At the PBEsol level, GaAl2As3 [P3m1] (+1.5% biaxial strain in the (0001) plane, other dimensions held) shows a wavenumber of the lowest-lying optical phonon at the Brillouin zone centre (negative if imaginary) of 59.57 cm^-1.
According to MACE-MPA-0 (machine-learned potential), CdMn5Te6 [C2/m] (remark: doubtful: it relaxed to a cell whose proportions differ from the given one's by over 8%) has a wavenumber of the lowest-lying optical phonon at the Brillouin zone centre (negative if imaginary) of 44.57 cm^-1.
At the MACE-MPA-0 (machine-learned potential) level, CaLa2TiO6 [No. 14] shows a wavenumber of the lowest-lying optical phonon at the Brillouin zone centre (negative if imaginary) of 73.73 cm^-1.
At the PBEsol level, Al4Sb3P [P-43m] (-3% biaxial strain in the (001) plane) shows a wavenumber of the lowest-lying optical phonon at the Brillouin zone centre (negative if imaginary) of 59.23 cm^-1.
At the r2SCAN+rVV10 level, MoAsBr [No. 160] (external pressure of 2 GPa) shows a wavenumber of the lowest-lying optical phonon at the Brillouin zone centre (negative if imaginary) of 148.3 cm^-1.
According to MACE-MPA-0 (machine-learned potential), LaMoGe3 [No. 194] has a wavenumber of the lowest-lying optical phonon at the Brillouin zone centre (negative if imaginary) of 61.02 cm^-1.
According to EAM (force field), L10 NiFe [P4/mmm] (+1% uniaxial strain along [001]) has a wavenumber of the lowest-lying optical phonon at the Brillouin zone centre (negative if imaginary) of 195.0 cm^-1.
At the PBEsol level, LiZnP [No. 216] (uniaxially strained by +1.5% along [110]) shows a wavenumber of the lowest-lying optical phonon at the Brillouin zone centre (negative if imaginary) of 223.5 cm^-1, a one-third of the trace of the high-frequency dielectric tensor of 10.06 and a directionally averaged long-wavelength refractive index of 3.171.
At the PBE+D3(BJ) level, AuInBr4 [No. 12] shows a wavenumber of the lowest-lying optical phonon at the Brillouin zone centre (negative if imaginary) of -57.62 cm^-1.
According to SevenNet-0 (machine-learned potential), Pt2Ni2GeSi3 [No. 6] has a wavenumber of the lowest-lying optical phonon at the Brillouin zone centre (negative if imaginary) of 63.05 cm^-1.
At the PBE level, TaNbP2 [Imm2] (-0.5% uniaxial strain along [100]) (remark: doubtful: the k-mesh, or the interpolation on it, may be too coarse) shows a wavenumber of the lowest-lying optical phonon at the Brillouin zone centre (negative if imaginary) of 156.6 cm^-1.
At the PET-OMAD-S (machine-learned potential) level, NbTiAl10 [R-3] shows a wavenumber of the lowest-lying optical phonon at the Brillouin zone centre (negative if imaginary) of 141.5 cm^-1.